First-principles data

Task: estimate the r²SCAN result for Fe2Au5Si [Pbam] (remark: not the ground state).
Answer: bulk modulus B0 137 GPa

Task: estimate the HSEsol result for BaAlBr6 [Fm-3m] (with the lattice vectors of CaAlBr6).
Answer: mean density of states in a window of roughly ±0.2 eV centred on EF 0.932 states/eV per atom

Task: estimate the SevenNet-0 (machine-learned potential) result for MnCo2Ge [Fm-3m] (+2% biaxial strain in the (111) plane, other dimensions held).
Answer: E_strain 10.05 meV/atom and average in-plane stress (tensile positive) 6.416 GPa

Task: estimate the r²SCAN result for RhZn7 [Fm-3m].
Answer: polycrystalline P-wave velocity 4.572 km/s, aggregate shear-wave velocity VS 2.191 km/s and Debye temperature from elastic constants 305.9 K

As measured, unstrained As (A7, R-3m) has a = 3.77, c = 10.56 Å. As measured, unstrained As (grey, trigonal, R-3m) has a density of 5.73 g/cm³ (298 K).
Q: What does r2SCAN+D3(BJ) give for rhombohedral As (+1.2% (0001) biaxial strain)?
A: The unit-cell edge length a is 3.804 angstrom, the unit cell dimension c is 10.36 angstrom, the ρ_calc is 5.751 g/cm^3, the average nearest-neighbour interatomic distance is 2.531 angstrom, the shortest center-to-vertex distance in the As coordination polyhedron is 2.531 angstrom and the distance from arsenic to the furthest atom in its first coordination sphere is 2.531 angstrom.

Task: estimate the r²SCAN result for V5CoPb2 [P-4m2] (remark: doubtful: the average over energy may be far from the value at the Fermi level itself, and can even change the other way).
Answer: mean density of states in a window of roughly ±0.2 eV centred on EF 0.857 states/eV per atom

Task: estimate the LAK result for YLu2Au3 [P4/mmm] (remark: doubtful: it includes the strain energy of another functional's geometry).
Answer: formation enthalpy -0.84 eV/atom

Q: What does r²SCAN give for Ba2SrY3Ag3Sn3 [Imm2]?
A: The cell volume per atom is 29.5 Å^3/atom.

Task: estimate the r²SCAN result for La3Cr2N6 [I4/mmm] (spins alternating (100) planes).
Answer: net spin moment 0.00 μ_B/atom

Q: What does MS0 give for ZrPdSi [Pnma]?
A: The computed electronic band gap is 0.00 eV.

Task: estimate the r²SCAN result for La2SbSe [Fd-3m].
Answer: mean density of states in a window of roughly ±0.4 eV centred on EF 0.443 states/eV per atom and total energy with respect to the R-3m-ordered phase -0.600 meV/atom

Task: estimate the GGA-PBEsol result for rock-salt ZnO (ε_[111] = -1.5%, uniaxial).
Answer: E_strain 1.494 meV/atom and uniaxial stress (+ tensile, − compressive) -3.272 GPa

Q: What does GGA-PBEsol give for EuAu [Cmcm] (+0.8% (001) biaxial strain)?
A: The net spin moment is 3.56 μ_B/atom.

Q: What does GGA-PBEsol give for FeMn3Pd3 [Cm] (remark: not the ground state)?
A: The cell volume per atom is 14.0 Å^3/atom.

Experiment gives PbBr2 (Pnma) a density of 6.66 g/cm³ (given as specific gravity).
Task: estimate the r2SCAN+rVV10 result for PbBr2 [R-3m].
Answer: ρ_calc 5.762 g/cm^3, average nearest-neighbour interatomic distance 3.044 angstrom, unit-cell edge length a 4.419 angstrom, unit cell dimension c 37.53 angstrom and avg. NN distance at the Pb site (6 neighbors) 3.045 angstrom

Task: estimate the optB88-vdW result for CHN [I4mm].
Answer: cell volume per atom 12.6 Å^3/atom